At the Boltzmann equation in r²SCAN level, rhombohedral Sr6CaSn(BO3)6 (No. 148) shows a coherence fraction κ_C/(κ_P + κ_C) at 300 K from r2SCAN BTE calculations of 24.74 %, a κ_ph anisotropy ratio (max/min, 300 K, r2SCAN-BTE) of 1.22, a lowest directional κ_L at 300 K (r2SCAN) of 1.57 W/mK, a mean phonon Γ/ω at 300 K (r2SCAN BTE) of 3.11 % and a κ_l,avg (300 K, phonon BTE, r2SCAN) of 1.68 W/mK.
At the Boltzmann equation in r²SCAN+rVV10 level, orthorhombic Lu2Se2S (No. 71) shows a coherence fraction κ_C/(κ_P + κ_C) at 300 K from r2SCAN BTE calculations of 0.98 %, a κ_ph anisotropy ratio (max/min, 300 K, r2SCAN-BTE) of 2.46, a smallest eigenvalue of the κ_L tensor at 300 K (r2SCAN-BTE) of 4.46 W/mK, a mean phonon Γ/ω at 300 K (r2SCAN BTE) of 1.21 % and a κ_l,avg (300 K, phonon BTE, r2SCAN) of 8.15 W/mK.
At the Boltzmann equation in r²SCAN+rVV10 level, tetragonal ordered CuIn0.5Ga0.5Te2 (No. 82) shows a coherence fraction κ_C/(κ_P + κ_C) at 300 K from r2SCAN BTE calculations of 1.06 %, a κ_ph anisotropy ratio (max/min, 300 K, r2SCAN-BTE) of 1.07, a smallest eigenvalue of the κ_L tensor at 300 K (r2SCAN-BTE) of 8.17 W/mK, a mean relative phonon linewidth at 300 K (dispersion-corrected r2SCAN) of 1.2 % and a κ_l,avg (300 K, phonon BTE, r2SCAN) of 8.56 W/mK.
According to Boltzmann equation in r²SCAN, rhombohedral Ba3Cr2S6 (No. 167) has a coherence fraction κ_C/(κ_P + κ_C) at 300 K from r2SCAN BTE calculations of 11.06 % and a mean relative phonon linewidth at 300 K (r2SCAN) of 2.2 %.